Simulation summary

When the gas-phase reaction SbCl2(NHMe) → SbCl2 + NHMe is calculated with PBE0-D3(BJ), the interatomic distance from antimony to the nitrogen atom of the leaving ligand in the reactant is 1.988 Å, the summed Wiberg-Mayer bond order to the departing ligand is 0.95, the relaxed force constant of the breaking bond is 281 N/m, the Bader charge of the leaving ligand in the reactant is -0.46 e and the electronic dissociation energy to unrelaxed fragments is 268 kJ mol⁻¹.

When the gas-phase reaction Sb(NH2)3 → Sb(NH2)2 + NH2 is calculated with PBE0-D3(BJ), the interatomic distance from antimony to the nitrogen atom of the leaving ligand in the reactant is 2.031 Å, the summed Wiberg-Mayer bond order to the departing ligand is 0.86, the relaxed force constant of the breaking bond is 266 N/m, the Bader charge of the leaving ligand in the reactant is -0.52 e and the electronic dissociation energy to unrelaxed fragments is 313 kJ mol⁻¹.